{"compound": "Si4C3Sn", "space_group": "R3m, #160", "method": "PBEsol", "bulk elastic modulus [GPa]": 143}
{"compound": "antiperovskite Ti3TlC", "method": "vdW-DF-cx", "bulk elastic modulus [GPa]": 156}
{"compound": "VCo3Se4", "space_group": "P-43m, #215", "method": "PET-OMat-S (machine-learned potential)", "bulk elastic modulus [GPa]": 33}
{"compound": "HfH2S2", "space_group": "C2/m", "method": "PET-OMAD-S+D3(BJ) (machine-learned potential)", "bulk elastic modulus [GPa]": 23}
{"compound": "Sc2GaAlN4", "space_group": "C2/m, #12", "method": "PBEsol", "bulk elastic modulus [GPa]": 226}
{"compound": "Ca5LaN4", "space_group": "C2/m, #12", "method": "PBEsol", "bulk elastic modulus [GPa]": 60}
{"compound": "Hf3Co2Cu2Au", "space_group": "Ama2, #40", "method": "PET-OMat-S (machine-learned potential)", "bulk elastic modulus [GPa]": 143}
{"compound": "NaLiV2Se3S", "space_group": "C2/m, #12", "method": "PBEsol", "bulk elastic modulus [GPa]": 72}
{"compound": "melilite-type Sr2CdGe2OS6", "method": "SevenNet-0 (machine-learned potential)", "bulk elastic modulus [GPa]": 37}
{"compound": "Ti2AgAu3", "space_group": "Imma, #74", "method": "PET-OMat-S (machine-learned potential)", "bulk elastic modulus [GPa]": 119}
{"compound": "IrNi2Ge2Si", "space_group": "P4mm, #99", "method": "PBEsol", "bulk elastic modulus [GPa]": 174}
{"compound": "TaAuAl", "space_group": "P4/nmm, #129", "method": "PET-OMat-S (machine-learned potential)", "bulk elastic modulus [GPa]": 138}
{"compound": "MnGa3", "space_group": "P42/mnm, #136", "method": "MACE-MPA-0 (machine-learned potential)", "bulk elastic modulus [GPa]": 85}
{"compound": "HfFeNiSi2", "space_group": "I-4m2, #119", "method": "r2SCAN", "bulk elastic modulus [GPa]": 200}
{"compound": "CdHg2Se3", "space_group": "Cc, #9", "method": "Stillinger-Weber (force field)", "bulk elastic modulus [GPa]": 52}
{"compound": "Y4ZnAl", "space_group": "P4/mmm, #123", "method": "PET-OMat-S (machine-learned potential)", "bulk elastic modulus [GPa]": 49}
{"compound": "CuIn2", "space_group": "Fm-3m, #225", "method": "LDA", "bulk elastic modulus [GPa]": 74}
{"compound": "TiNb2TaC4", "space_group": "P4/mmm, #123", "method": "HSE06", "bulk elastic modulus [GPa]": 326}
{"compound": "Rb3TiCl6", "space_group": "R-3, #148", "method": "PBEsol", "bulk elastic modulus [GPa]": 16}
{"compound": "SrCu2Sn", "space_group": "P63/mmc", "method": "rev-vdW-DF2", "bulk elastic modulus [GPa]": 50}
{"compound": "YTaGe", "space_group": "P4/nmm, #129", "method": "PBEsol", "bulk elastic modulus [GPa]": 116}
{"compound": "Ti4InSbN2", "space_group": "P-6m2, #187", "method": "MACE-MPA-0 (machine-learned potential)", "bulk elastic modulus [GPa]": 153}
{"compound": "CoAl3", "space_group": "P42/mnm, #136", "method": "EAM (force field)", "bulk elastic modulus [GPa]": 162}
{"compound": "SrCd6Zn4", "space_group": "P-6m2, #187", "method": "PBEsol", "bulk elastic modulus [GPa]": 61}
{"compound": "YPt3P", "space_group": "I4mm, #107", "method": "PBEsol", "bulk elastic modulus [GPa]": 191}
{"compound": "ZrWMoN2", "space_group": "Cc", "method": "PBEsol", "bulk elastic modulus [GPa]": 302}
{"compound": "La2ZnIn", "space_group": "P4/mmm, #123", "method": "PBEsol", "bulk elastic modulus [GPa]": 52}
{"compound": "half-Heusler MnIrSn", "method": "HSE06", "bulk elastic modulus [GPa]": 127}
{"compound": "ScPt2Ge", "space_group": "Cmcm, #63", "method": "PET-OMAD-S (machine-learned potential)", "bulk elastic modulus [GPa]": 167}
{"compound": "ZrTiTa2Ge2", "space_group": "Cmcm, #63", "method": "PET-OMat-S (machine-learned potential)", "bulk elastic modulus [GPa]": 144}
{"compound": "PdPt2Si2", "space_group": "P4/mbm, #127", "method": "PET-OMat-S (machine-learned potential)", "bulk elastic modulus [GPa]": 185}
{"compound": "SrIn2Ge2O8", "space_group": "P-3, #147", "method": "MACE-MPA-0 (machine-learned potential)", "bulk elastic modulus [GPa]": 71}